Computed values

Q: What does r2SCAN meta-GGA give for V4GaPb (P4/mmm) (on the lattice of V4GaGe)?
A: The density of states within about 0.2 eV of the Fermi level is 0.615 states/eV per atom.

Task: estimate the GGA-PBEsol result for V2CrSi6 (C222) (+3% biaxial strain in the (100) plane).
Answer: density of states within about 0.2 eV of the Fermi level 0.649 states/eV per atom, energy relative to the unstrained cell 30.36 meV/atom and mean in-plane stress, positive in tension 12.55 GPa

Q: What does vdW-DF2 give for tetragonal MoB (uniaxial strain ∥ [001]: +1%)?
A: The density of states within about 0.2 eV of the Fermi level is 0.378 states/eV per atom, the energy relative to the unstrained cell is 1.168 meV/atom and the uniaxial stress, positive in tension is 3.570 GPa.

Task: estimate the HSE06 hybrid DFT result for AlAuV4Ge2 (#187).
Answer: density of states within about 0.2 eV of the Fermi level 0.701 states/eV per atom

Task: estimate the GAM result for Mo5Nb4Ti (#123) (remark: doubtful).
Answer: density of states within about 0.2 eV of the Fermi level 0.967 states/eV per atom

Task: estimate the DFT-LDA result for IrTa2 (#139) (uniaxial strain ∥ [001]: -2%).
Answer: density of states within about 0.2 eV of the Fermi level 1.043 states/eV per atom and mean Fermi velocity 3.284 10⁵ m/s

Q: What does DFT-LDA give for ordered BaZn0.5Mg0.5 (#44) (keeping the Ba2ZnAl lattice) (remark: doubtful)?
A: The density of states within about 0.2 eV of the Fermi level is 0.904 states/eV per atom.

Task: estimate the SCAN result for hexagonal TaSi2 (+1.5% equibiaxial strain in (0001), other strain components zero).
Answer: density of states within about 0.2 eV of the Fermi level 0.331 states/eV per atom

Q: What does r2SCAN meta-GGA give for NiCu3Pd4Mn (#42) (under an applied pressure of 4 GPa)?
A: The density of states within about 0.2 eV of the Fermi level is 0.450 states/eV per atom, the spin polarisation near the Fermi level is -35.42 % and the largest spin moment on one atom is 3.977 μB.

Task: estimate the mBEEF result for Ni2B (#140) (uniaxial strain ∥ [001]: -0.5%).
Answer: density of states within about 0.2 eV of the Fermi level 0.573 states/eV per atom

Q: What does DFT-LDA give for Ti2SiGe (Pmmm) (+4.5% shear strain between [001] and [100])?
A: The density of states within about 0.2 eV of the Fermi level is 0.584 states/eV per atom, the mean Fermi velocity is 3.710 10⁵ m/s, the energy relative to the unstrained cell is 5.515 meV/atom and the shear stress is 2.683 GPa.

Q: What does GGA-PBEsol give for Zr4NbC5 (I4/m)?
A: The density of states within about 0.2 eV of the Fermi level is 0.224 states/eV per atom.